Calculated properties

a mean-field microkinetic model on RPBE//rev-vdW-DF2 (worse than guessing on published processes) gives thermal ALD of MoSi2 on Si-terminated hexagonal MoSi2(10-11) from Mo(N(CH3)2)4, then Si3H8 (doses: 10 Pa for 2 s then 100 Pa for 10 s, with 5 s purges) (remark: this model missed its lab check; growth from the precursor alone may be false; the model has no sink for the precursor's carbon, so any that stays limits growth; saturation is unsure, as dense layers rebuild the surface; no growth of MoSi2; that may be false, as this functional puts deposition too far uphill) a net Mo growth per cycle (100 °C) of 0.00 atoms/nm², a net Si growth per cycle (100 °C) of 0.00 atoms/nm², a net Mo growth per cycle (200 °C) of 0.00 atoms/nm², a net Si growth per cycle (200 °C) of 0.00 atoms/nm², a net Mo growth per cycle (300 °C) of 0.00 atoms/nm² and a net Si growth per cycle (300 °C) of 0.00 atoms/nm².
a mean-field microkinetic model on optB88-vdW//rev-vdW-DF2 (worse than guessing on published processes) predicts that thermal atomic layer deposition of Mo2N from Mo(C6H6)2 followed by NH3 on the Mo/N-terminated (001) surface of β-Mo2N (doses: 10 Pa for 2 s then 100 Pa for 10 s, with 5 s purges) (remark: this model missed its lab check; the model lacks some of a nitride's states, so a lack of growth may be false; the model has no sink for the precursor's carbon, so any that stays limits growth; saturation is unsure, as dense layers rebuild the surface; no growth of Mo2N, with solid C favoured; that may be false, as this functional puts deposition too far uphill; the lack of growth may be false, as a ligand can't leave in the model) has a net Mo growth per cycle (200 °C) of 0.00 atoms/nm² and a net N growth per cycle (200 °C) of 0.00 atoms/nm².